DFT results

## low-density a-InGaZnO$_{4}$ model with ρ = 5.53 g·cm⁻³, O atom (bonded to 4 In; to 3 In without the defect; 2.91 Å from the defect) at an O vacancy holding one H (charge -1; as H on metal; the missing O was bonded to 1 In, 1 Ga and 1 Zn; nearest metals Zn at 1.8 Å, In at 2.4 Å, Ga at 2.8 Å, In at 2.9 Å and Zn at 3.0 Å)
r2SCAN results
remark: such values missed their lab check; a learned potential made the glass; metals trap two of the electrons, and in HSE06 such forms are almost never as stable as charge +1; includes a lasting rearrangement of the glass
C_Q(¹⁷O): 1.60 MHz
EFG asymmetry parameter η: 0.30